First-principles data

La2PdSb2 (space group P63mc), neutral Pd interstitial, 40-atom cell; HISS; density of states N(E) averaged over approximately EF ± 0.4 eV: 0.110 states/eV per atom
MnGaGe (space group P4/nmm), Ge-site Sn (Sn_Ge), 1 in 8; r²SCAN; density of states N(E) averaged over approximately EF ± 0.4 eV: 0.440 states/eV per atom; DOS spin polarization near EF: -26.68 %; net spin magnetic moment per cell: 26.11 μ_B; largest local spin magnetic moment μ_spin: 3.486 μ_B
BaCoGa6 (space group P4/mmm), Co-site Ru (Ru_Co), 1 in 4; HSE; density of states N(E) averaged over approximately EF ± 0.4 eV: 0.349 states/eV per atom
ordered Hf0.5Zr0.5C (space group P3m1), Zr-site Ta (Ta_Zr) (site 2 of 3), 1 in 9; LDA; density of states N(E) averaged over approximately EF ± 0.4 eV: 0.162 states/eV per atom
Sc4RhNi2Zn (space group R-3m), Rh-site Ag (Ag_Rh), 1 in 4; r²SCAN; density of states N(E) averaged over approximately EF ± 0.4 eV: 0.642 states/eV per atom
RuCu3Al8 (space group Pm-3m), Al-site Si (Si_Al), 1 in 32; HSE; density of states N(E) averaged over approximately EF ± 0.4 eV: 0.318 states/eV per atom
Sc6Sb5Te (space group C2/m); vdW-DF3-opt1; density of states N(E) averaged over approximately EF ± 0.4 eV: 0.304 states/eV per atom
A15 Mo3Ge (space group Pm-3n), Nb substituting for Ge, 12.5% Nb; r²SCAN+D3(BJ); density of states N(E) averaged over approximately EF ± 0.4 eV: 0.527 states/eV per atom
Zr7C2N5 (space group P-1), neutral N antisite on the C site (N_C), 28-atom cell; r²SCAN; density of states N(E) averaged over approximately EF ± 0.4 eV: 0.293 states/eV per atom
HfFe5B2 (space group Immm); GGA-PBEsol; density of states N(E) averaged over approximately EF ± 0.4 eV: 0.702 states/eV per atom; DOS spin polarization near EF: -22.76 %; largest local spin magnetic moment μ_spin: 1.862 μ_B
IrIn3 (space group Cmcm), neutral In vacancy (3-fold site), 24-atom cell; GGA-PBEsol; density of states N(E) averaged over approximately EF ± 0.4 eV: 0.422 states/eV per atom
Ba3NbFe2O9 (space group P-3m1), neutral Ba-site vacancy (V_Ba) (site 1 of 2), 30-atom cell; GGA-PBEsol (remark: doubtful: the average over energy may be far from the value at the Fermi level itself, and can even change the other way); density of states N(E) averaged over approximately EF ± 0.4 eV: 0.223 states/eV per atom; DOS spin polarization near EF: -5.87 %